Computed values

With G0W0@ωB97X-D3(BJ)//ωB97X-D3(BJ), we obtain for gaseous OsOCl (name: chlorooxoosmium) (remark: not checked against measurements) a binding energy of occupied level 7 (counted from the highest, with levels of like energy grouped) of 13.3 eV, a binding energy of occupied level 8 (counted from the highest, with levels of like energy grouped) of 13.7 eV, a binding energy of occupied level 9 (counted from the highest, with levels of like energy grouped) of 14.7 eV, a binding energy of occupied level 10 (counted from the highest, with levels of like energy grouped) of 15.2 eV, a binding energy of occupied level 11 (counted from the highest, with levels of like energy grouped) of 16.0 eV and a binding energy of occupied level 12 (counted from the highest, with levels of like energy grouped) of 25.5 eV. With r2SCAN+rVV10, we obtain for a bilayer of MoSSe (Se-Mo-S from the bottom) on MoSSe (S-Mo-Se from the bottom) sliding from AbA BcB to AbA CaC stacking (1 GPa pressure applied perpendicular to the layers, first letter is the lowest site, anion sites in capitals) (remark: not checked against measurements) a lattice constant (fixed at the lone layer's) of 3.236 Å, a magnitude of the electrostatic potential step across a lone MoSSe layer on this lattice of 0.741 V, a change in the electrostatic potential step (vacuum above minus below) of 95.2 mV, a switchable 2D polarization (half the magnitude of the change in the vertical dipole per area) of 0.421 pC/m, a sliding barrier of 18.86 meV per unit cell and a sliding barrier per area of 2.080 meV/Å². With transition-state theory on r2SCAN+rVV10, we obtain for one N2 molecule in a-GeSe (at one cell's bottleneck, in a ring of 8 Ge and 5 Se atoms, centred 2.01 Å from the nearest atom of the undisturbed glass, closest contact N to Se 2.78 Å) (remark: not checked against measurements; a learned potential made the glass; the barrier is only a lower bound for its path; a lower path may be missing; the top is approximate, as no saddle converged; uncertain by an order of magnitude or more; a real film may be far more permeable) a log10 of the permeability in mol/(m s Pa) (that cell's, dilute gas, 25 °C) of -40.8, a log10 of the permeability in mol/(m s Pa) (that cell's, dilute gas, 200 °C) of -31.3 and a log10 of the permeability in mol/(m s Pa) (that cell's, dilute gas, 400 °C) of -26.4. With r2SCAN+rVV10, we obtain for the reaction O-H* + O-Pd(hfac)* → (O)2Pd* + Hhfac (later ligand exchange; following O-H* + Pd(hfac)2 → O-Pd(hfac)* + Hhfac; the grafted Pd is bonded to one O and one OH of the surface) on amorphous SiO2 surface with 4.1 OH groups per square nanometer (A_cell = 1.45 nm²) (remark: one patch of a glass that a learned potential made) a calculated gap of the thin slab with its surface states (before the step) of 2.72 eV and a calculated gap of the thin slab with its surface states (at the transition state) of 2.03 eV. Calculations on a V_N-P_Si pair in beta-Si3N4 (3-coordinate N site, mean N–Si bond length 1.74 Å, spin-only moments 0 μB (charge +2) and 1 μB (charge +1)) with r2SCAN meta-GGA (remark: one charge is never the lowest (negative U); one vibration describes it poorly; such values missed their lab check) yield a Huang Rhys factor (charge +2, from the geometry of charge +1) of 33, an effective phonon energy (charge +2, along the +2/+1 configuration coordinate) of 46 meV, a Huang Rhys factor (charge +1, from the geometry of charge +2) of 28, an effective phonon energy (charge +1, along the +2/+1 configuration coordinate) of 33 meV and an emission width at 0 K (electron capture at charge +2) of 0.40 eV. Calculations on a Zn atom (bonded to 4 O at 1.88 to 2.10 Å) in amorphous gallium-zinc oxide (1:5 Ga:Zn) (defect-free, melt-quenched sample 7) with r2SCAN meta-GGA (remark: such values missed their lab check; a learned potential made the glass) yield a quadrupole coupling C_Q of ⁶⁷Zn of -23.6 MHz and a field-gradient asymmetry η of 0.70. With PBEsol on rescaled r2SCAN geometries, we obtain for the Si–Si solute pair (both atoms on Ru lattice sites) in Ru (P6_3/mmc, no. 194) (96-site supercell, pair separation 5.02 Å, ideal site separation 5.06 Å, 1 common host neighbor) (remark: the same calculation in r2SCAN missed its lab check on indium's pairs in Cu and Ag; the interaction reaches far, so further shells and periodic images may matter) a binding energy (positive if they attract) of 0.088 eV. Calculations on an extra Hf atom in amorphous Ta50Si20N30 (relaxed from the largest voids, mean over sites) with PBEsol on r2SCAN geometries (remark: not checked against measurements; a learned potential made the glass; an estimate, as the glass settled further at some sites) yield a solution energy (against bulk Hf) of -0.45 eV. With r2SCAN+rVV10, we obtain for an antiparallel bilayer of GaSe-type GaTe with its upper layer shifted 5/12 of the cell's long diagonal from AbbA AccA stacking (sites lettered from the bottom, anions in capitals, AbbA BaaB is at 1/3) (remark: not checked against measurements) an energy relative to AbbA BaaB stacking of 9.86 meV per unit cell and an interlayer spacing between the facing atomic planes of 3.639 Å. Calculations on a Ga atom (neighbours O at 1.87, 1.90, 2.04 and 2.04 Å; H at 1.66 Å; nearest metal Zn at 2.96 Å; 1.66 Å from the defect) at interstitial H (charge -1; as H on metal; nearest metals Ga at 1.7 Å, Zn at 1.7 Å, Ga at 2.6 Å, Zn at 2.9 Å and Zn at 3.3 Å) in amorphous gallium-zinc oxide (1:2 Ga:Zn) with LAK ΔSCF on r2SCAN geometries (remark: not checked against measurements; a learned potential made the glass; usually not the lowest form at this charge; without the cell's charged background, about 0.2 eV higher per unit of positive charge) yield a core-level Ga 2p binding-energy shift (relative to its element's mean in the defect-free film) of 0.18 eV. With RPBE on r2SCAN geometries, we obtain for the Sb_Ti defect in Ti2AlN (P6_3/mmc, no. 194) (remark: not checked against measurements) a solution energy (against bulk Sb and bulk Ti) of 3.91 eV. Calculations on the etch step (*Si)(*SiH)SiF2 + HF(g) + HF(g) → (*Si)SiF3 + *SiH2 + HF(g) (HF breaking the Si-Si chain bond, with a second HF as the proton's relay; once the site has reacted with 1 HF) on Si(110), with one H on each top Si atom (1.25 nm² cell) with r2SCAN+rVV10 (remark: other bonds change too) yield a zero-point correction to the activation barrier (from the adsorbed state) of -0.16 eV, a zero-point correction to the transition-state energy (relative to the separated reactants) of -0.01 eV and a zero-point correction to the reaction energy (from the separated reactants to the separated products) of 0.06 eV. With r2SCAN meta-GGA, we obtain for the Rh2Si-terminated MnP-type RhSi(101) / 4 atomic planes of hcp Ru(0001) / Rh2Si-terminated MnP-type RhSi(101) junction (listed from the bottom up, matched at 3:12:3 surface cells, strained by up to 2.8%, close-packed rows parallel, the two leads twinned) (remark: an idealized interface) an interlayer spacing (between the Ru and the upper RhSi) of 2.19 Å. Calculations on the elementary step SiH3Br* → SiH3* + Br* on the Si-terminated ZrSi2(021) surface, axes c < a < b with rev-vdW-DF2 (remark: this method missed its lab check) yield an activation barrier from the adsorbed reactant of 0.12 eV and an energy of the transition state relative to the gas-phase reactant of -0.41 eV. Calculations on the band of the symmetric C-H stretch of CH3 bonded to C (one mode per cell) at the reacting site after the step Pt(MeCp)Me3 → Pt(MeCp)Me2* + Me* on bare Mo(110) (1.1 nm² cell) with rev-vdW-DF2 (remark: such values missed their lab check in r2SCAN+rVV10; other bonds also changed, which the equation doesn't show; the product may have lower forms) yield a harmonic wavenumber of 2885 cm-1. With HSE06 hybrid DFT, we obtain for a Ca_Hf-C_O pair in monoclinic HfO2 (P2_1/c, no. 14) (charge 0, spin 1, on the O site with 3 Hf at a mean 2.08 Å, about C1 symmetry, nucleus: Ca with 6 O at 2.16 to 2.36 Å and 1 C at 2.42 Å, part of the defect, 2.42 Å from the atom with the most spin) (remark: the isotropic part lacks core polarization) a principal ⁴³Ca hyperfine value (smallest in size) of 1.21 MHz, a principal ⁴³Ca hyperfine value (middle in size) of 1.54 MHz and a principal ⁴³Ca hyperfine value (largest in size) of -2.14 MHz. With r2SCAN meta-GGA, we obtain for a Ga atom (neighbours O at 1.86, 1.88, 1.95 and 2.17 Å; H at 1.67 Å; nearest metal Ga at 2.94 Å; 1.67 Å from the defect) at an O vacancy holding one H (charge -1; as H on metal; the missing O was bonded to 3 Ga; nearest metals Ga at 1.9 Å, Ga at 2.0 Å, Ga at 2.2 Å, Ga at 3.0 Å and Ga at 3.2 Å) in amorphous Ga2O3 (remark: such values missed their lab check; a learned potential made the glass; metals trap two of the electrons) a quadrupole coupling C_Q of ⁷¹Ga of -14.7 MHz and a field-gradient asymmetry η of 0.72. Calculations on an O atom (bonded to 3 In and 1 Zn; 3.20 Å from the defect) at interstitial H (charge -1; as a hydroxyl; nearest metals In at 2.4 Å, Zn at 2.5 Å, Zn at 2.5 Å, In at 2.6 Å and Zn at 3.4 Å) in amorphous indium-zinc oxide (1:2 In:Zn) with r2SCAN meta-GGA (remark: not checked against measurements; a learned potential made the glass; it may ionize in a larger cell; metals trap two of the electrons, and in HSE06 such forms are almost never as stable as charge +1; without the cell's charged background, about 0.2 eV higher per unit of positive charge; with the core hole its sign may differ) yield an initial-state O 1s binding-energy shift (relative to its element's mean in the defect-free film) of -0.07 eV and an initial-state O 1s binding-energy shift (relative to the same atom without the defect) of -0.55 eV. With harmonic transition-state theory on RPBE//rev-vdW-DF2, we obtain for the loss of one F atom from adsorbed SiHF to the Pt(111) surface, leaving SiH* and F* (remark: the saddle has no imaginary mode on a rigid slab) a log10 of the forward rate constant in s⁻¹ (200 °C) of -7.8, a log10 of the forward rate constant in s⁻¹ (300 °C) of -4.3, a log10 of the forward rate constant in s⁻¹ (400 °C) of -1.8 and a log10 of the backward rate constant in s⁻¹ (300 °C, per site at unit coverages) of 10.5. Calculations on interstitial N next to a vacancy of Al in ZrAl (Cmcm) (in a hole beside the vacant site) with r2SCAN + defect scattering theory (remark: not checked against measurements) yield a residual resistivity in the dilute limit (averaged over directions) of 32.3 μΩ cm per at.%, a residual resistivity in the dilute limit (along a) of 13.4 μΩ cm per at.%, a residual resistivity in the dilute limit (along b) of 45.6 μΩ cm per at.% and a residual resistivity in the dilute limit (along c) of 37.9 μΩ cm per at.%. With RPBE at r2SCAN's lattice, we obtain for a Be_i-Fe_Ga pair in GaN (charge +2, Cs symmetry, local vibrational mode: the 3rd highest of 5, in a phonon gap) (remark: its lab check passed, but had no case like this) a harmonic wavenumber of 474 cm-1. Calculations on an N atom (bonded to 6 Ti at 2.05 to 2.20 Å; bonded to the added Ti; in the electrode's outer plane) at Ti on Si's site (2.1 Å into the amorphous SiO2 from the electrode's outer plane) in a stack of amorphous SiO2 between TiN(001) electrodes with 1.7 more O per nm² with LAK ΔSCF on r2SCAN geometries (remark: atoms' shifts narrowly missed their lab check; one small model of the interface) yield a core-level N 1s binding-energy shift (relative to the same atom without the defect) of -0.01 eV. Calculations on the gas-phase conversion of MoI4 to Mo(OOH)I3 via protonolysis by H2O2 with release of HI with PBE0-D3(BJ)//ωB97X-D3(BJ) (remark: the same calculation in ωB97M-V missed its lab check on transition metals' reaction enthalpies) yield a reaction enthalpy at 298 K of 18.3 kJ/mol. Calculations on an O atom (bonded to 1 In and 3 Zn; 3.52 Å from the defect) at interstitial H (charge -1; as a hydroxyl; nearest metals Zn at 2.5 Å, Zn at 2.6 Å, Zn at 2.7 Å, Zn at 2.7 Å and Zn at 2.8 Å) in amorphous indium-zinc oxide (1:3 In:Zn) with HSE06 on r2SCAN geometries (remark: such values missed their lab check; a learned potential made the glass; it may ionize in a larger cell; metals trap two of the electrons, and in HSE06 such forms are almost never as stable as charge +1; includes a lasting rearrangement of the glass) yield a quadrupole coupling C_Q of ¹⁷O of -1.81 MHz. Calculations on CH3CHCHCH2 adsorbed on Ir(100) with RPBE//rev-vdW-DF2 (remark: the same calculation in rev-vdW-DF2 missed its lab check) yield a formation energy (against CH4(g) and H2(g)) of 3.28 eV. With r2SCAN meta-GGA, we obtain for Fe migration by the interstitial mechanism in rutile GeO2 (P42/mnm) (path: the lowest for long-range travel along one line, charge +2) (remark: a change of spin could lower the barrier; the supercell may bias an open shell's anisotropy; not checked against measurements) a migration barrier at a hydrostatic volume change of -1.5% of 0.726 eV, a migration barrier at a hydrostatic volume change of +1.5% of 0.590 eV, a migration barrier at -2% biaxial strain in the (001) plane of 0.801 eV, a migration barrier at +2% biaxial strain in the (001) plane of 0.429 eV, a migration barrier at -1% strain under uniaxial stress along [100] in the most favourable orientation of 0.826 eV and a migration barrier at +1% strain under uniaxial stress along [100] in the most favourable orientation of 0.776 eV. With HISS, we obtain for Ga_Si near the SiO2/GaN polar-face interfaces (GaN(0001)/a-SiO2, Ga face, interface 1, 2.0 Å into a-SiO2, site coordinated by 4 O) (remark: one site in one model; involves a charge at which the stack's own anions bond to each other; the same calculation in HSE06 missed its lab check) a transition level above valence band of GaN (+1/0) of 0.77 eV. Calculations on a W atom (in C10H24N3W; bonded to 3 N, and to N of the surface) of the adsorbed product of the step W(NtBu)2(NMe2)2 → W(NtBu)2(NMe2)* + NMe2* on clean TiN(100) slab (adsorbed at an areal density of 0.86/nm²) with PBEsol ΔSCF on r2SCAN+rVV10 geometries (remark: its lab check passed, but had no case like this; its calibration, in a metal, may not carry over; the product may have lower forms; less sure for a transition metal in a compound) yield a core-level W 4f7/2 binding energy (from the Fermi level, calibrated to one measured line) of 32.39 eV. With r2SCAN with HSE06 band edges, we obtain for the Nb_Al defect in zinc-blende AlP (F-43m, no. 216) (remark: such peaks were too low in GaN) an emission peak if radiative (electron capture at charge +1) of 1.01 eV. With r2SCAN on r2SCAN+rVV10 geometries, we obtain for an N atom (in C4H14N2OZr; bonded to H, 2 C and Zr; donating an H bond to O) of the adsorbed product of the step O-Zr(NMe2)3* + H2O → O-Zr(NMe2)2(OH)* + HNMe2 (earlier: Zr(NMe2)4 binds at O-H and loses NMe2 as HNMe2) on amorphous Ta2O5 with 4.7 OH per nm² (coverage 0.79 per nm²) (remark: one small patch, and a learned potential made the glass; the surface is metastable, as it has a lower form; one NMe2 had taken a further hydrogen beforehand, which the equation doesn't show; the product may have lower forms) a Bader charge of N (ground state) of -1.23 e, a Bader charge of N (with the core hole, counting its charge) of -1.23 e and an adsorbate's gain of Bader electrons with the core hole (which overstates the charge transfer) of 0.15. With transition-state theory with Eckart tunneling on ωB97M-V//ωB97X-D3(BJ), we obtain for the gas-phase conversion of Sn(CH3)4 to Sn(CH3)3Cl via protonolysis by HCl with release of CH4 (remark: this method missed its lab check on rates) a log10 of the reaction probability per collision (100 °C, high-pressure limit) of -15.5, a log10 of the reaction probability per collision (200 °C, high-pressure limit) of -13.0, a log10 of the reaction probability per collision (300 °C, high-pressure limit) of -11.3 and a log10 of the reaction probability per collision (400 °C, high-pressure limit) of -10.1. Calculations on the transition state of the gas-phase abstraction Ti(N(CH3)2)2Cl2 + CH3 → Ti(N(CH3)2)2Cl + CH3Cl (doublet path) with ωB97X-D3(BJ) yield a Ti-Cl distance (breaking bond) of 2.25 Å, a Ti-Cl Mayer bond order (breaking bond) of 0.87, a C-Cl distance (forming bond) of 2.18 Å and a C-Cl Mayer bond order (forming bond) of 0.43.